Task: estimate the ωB97M-V//PBE0-D3(BJ) result for the gas-phase reaction SbH2Et → SbH + C2H6 (remark: not checked against measurements).
Answer: reaction enthalpy at 298 K 61.8 kJ/mol, Gibbs energy of reaction at 298 K and 1 bar 25 kJ/mol, Gibbs energy of reaction at 500 K and 1 bar -1 kJ/mol and Gibbs energy of reaction at 700 K and 1 bar -25 kJ/mol

Task: estimate the r2SCAN-D4//PBE0-D3(BJ) result for the gas-phase reaction InCl2(O2CH) → InHCl2 + CO2 (remark: not checked against measurements).
Answer: reaction enthalpy at 298 K 69.5 kJ/mol

Task: estimate the rev-vdW-DF2//PBE0-D3(BJ) result for the gas-phase reaction CF3CHCHC(CF3)O → CF2CHCHC(CF3)O + F (remark: not checked against measurements).
Answer: reaction enthalpy at 298 K 432.8 kJ/mol

Task: estimate the CCSD(T)//ωB97X-D3(BJ) result for the gas-phase ligand-exchange reaction SiHCl3 + Si2H6 → SiH2Cl2 + SiH3SiH2Cl (remark: not checked against measurements).
Answer: reaction enthalpy at 298 K 8.7 kJ/mol

Q: What does PBE0-D3(BJ) give for the gas-phase reaction Al(CH3)2F → Al(CH2)F + CH4 (remark: not checked against measurements)?
A: The reaction enthalpy at 298 K is 302.0 kJ/mol and the reaction entropy at 298 K and 1 bar is 131 J/(mol K).

Task: estimate the ωB97M-V//PBE0-D3(BJ) result for the gas-phase reaction V(OEt)4 + H2O → V(OH)(OEt)3 + EtOH (remark: not checked against measurements).
Answer: reaction enthalpy at 298 K 13.7 kJ/mol, Gibbs energy of reaction at 298 K and 1 bar 5 kJ/mol, Gibbs energy of reaction at 500 K and 1 bar -2 kJ/mol and Gibbs energy of reaction at 700 K and 1 bar -10 kJ/mol

Task: estimate the PBE0-D3(BJ) result for the gas-phase reaction Hf(NEt2)4 + H2S → Hf(NEt2)3(SH) + HNEt2 (remark: not checked against measurements).
Answer: reaction enthalpy at 298 K -52.0 kJ/mol and reaction entropy at 298 K and 1 bar 37 J/(mol K)

Task: estimate the CCSD(T)//ωB97X-D3(BJ) result for the silyl-transfer reaction Pt(CH2CHCH2)2 + Si2H6 → Pt(CH2CHCH2)(SiH3) + SiH3CH2CHCH2 in the gas phase (remark: not checked against measurements).
Answer: reaction enthalpy at 298 K 65.7 kJ/mol

Task: estimate the ωB97M-V//PBE0-D3(BJ) result for the gas-phase reaction Rh(EtCp)(chd) → Rh(cyclo[CH2CHCHCHCHCH])(EtCp) + H (chd: 1,3-cyclohexadiene) (remark: not checked against measurements).
Answer: reaction enthalpy at 298 K 339.5 kJ/mol

Q: What does r2SCAN+rVV10//PBE0-D3(BJ) give for the gas-phase reaction CoCp(CO)2 → CoCp(CO) + CO (remark: the same calculation in ωB97M-V missed its lab check)?
A: The reaction enthalpy at 298 K is 193.5 kJ/mol.

Task: estimate the PBE0-D3(BJ)//ωB97X-D3(BJ) result for the abstraction reaction Al(CH3)2Cl + CH3 → Al(CH3)2 + CH3Cl in the gas phase.
Answer: reaction enthalpy at 298 K 152.1 kJ/mol

Q: What does r2SCAN-D4//ωB97X-D3(BJ) give for the gas-phase reaction CoCp(CO) + SiH3OH → CoH(OSiH3)Cp(CO) (second reactant: a molecular model of a lone silanol, in its smallest model; surface modeled: silica) (remark: not checked against measurements)?
A: The reaction enthalpy at 298 K is -19.7 kJ/mol.

Q: What does r2SCAN-D4//PBE0-D3(BJ) give for the gas-phase reaction InH2(tBu) → InH3 + Me2C=CH2 (remark: not checked against measurements)?
A: The reaction enthalpy at 298 K is 69.4 kJ/mol.

Q: What does CCSD(T)//ωB97X-D3(BJ) give for the gas-phase reaction HCl + SiH(OSiH3)3 → H2 + SiCl(OSiH3)3 (second reactant: a molecular model of a hydride; surface modeled: silica) (remark: not checked against measurements)?
A: The reaction enthalpy at 298 K is -91.9 kJ/mol.

Task: estimate the CCSD(T)//PBE0-D3(BJ) result for the gas-phase reaction TeH(NEt2) → TeH2 + EtN=CHMe (remark: not checked against measurements).
Answer: reaction enthalpy at 298 K 20.0 kJ/mol

Q: What does ωB97M-V//ωB97X-D3(BJ) give for the gas-phase protolysis Ru(C2H5)Cp(CO)2 + N2H4 → Ru(NH2NH)Cp(CO)2 + C2H6 (remark: this method missed its lab check on transition metals' reaction enthalpies)?
A: The reaction enthalpy at 298 K is 12.2 kJ/mol, the Gibbs energy of reaction at 100 °C and 1 bar is 15.5 kJ/mol, the Gibbs energy of reaction at 200 °C and 1 bar is 16.5 kJ/mol, the Gibbs energy of reaction at 300 °C and 1 bar is 17.5 kJ/mol and the Gibbs energy of reaction at 400 °C and 1 bar is 18.5 kJ/mol.

Q: What does CCSD(T)//PBE0-D3(BJ) give for the gas-phase reaction TiCp(NMe2)3 + H2 → TiH(NMe2)3 + CpH (remark: not checked against measurements)?
A: The reaction enthalpy at 298 K is 153.9 kJ/mol.

Q: What does PBE0-D3(BJ) give for the gas-phase reaction AlCl2(OMe) → AlHCl2 + HCHO (remark: not checked against measurements)?
A: The reaction enthalpy at 298 K is 218.0 kJ/mol and the reaction entropy at 298 K and 1 bar is 144 J/(mol K).

Q: What does PBE0-D3(BJ) give for the gas-phase reaction Zr(NEt2)(OMe)3 → Zr(NHEt)(OMe)3 + C2H4 (remark: not checked against measurements)?
A: The reaction enthalpy at 298 K is 92.3 kJ/mol and the reaction entropy at 298 K and 1 bar is 164 J/(mol K).

Task: estimate the r2SCAN-D4//ωB97X-D3(BJ) result for BCl3 + CH3OH → BCl2OCH3 + HCl (gas-phase protonolysis).
Answer: reaction enthalpy at 298 K -66.9 kJ/mol

Q: What does CCSD(T)//ωB97X-D3(BJ) give for the gas-phase protolysis Ni(CH2CHCH2)Cp + HI → NiCpI + CH3CHCH2 (remark: the same calculation in ωB97M-V missed its lab check on transition metals' reaction enthalpies; a large T1 diagnostic)?
A: The reaction enthalpy at 298 K is -41.5 kJ/mol.

Task: estimate the r2SCAN-D4//ωB97X-D3(BJ) result for the gas-phase reaction SiCl(CH3)3 + HOSiH2OSiH2OH → Si(CH3)3(OSiH2OSiH2OH) + HCl (second reactant: a molecular model of a pair of neighbouring silanols; surface modeled: silica) (remark: not checked against measurements).
Answer: reaction enthalpy at 298 K -15.1 kJ/mol

Q: What does ωB97M-V//PBE0-D3(BJ) give for the gas-phase reaction Pt(acac)2 → Pt(acac)(CH3) + CH3C(O)CHCO (acac: acetylacetonate) (remark: not checked against measurements)?
A: The reaction enthalpy at 298 K is 303.6 kJ/mol.

Q: What does r2SCAN-D4//PBE0-D3(BJ) give for the gas-phase reaction WBr3 → WBr2 + Br (remark: not checked against measurements; a ground state's spin is unsure)?
A: The reaction enthalpy at 298 K is 370.9 kJ/mol.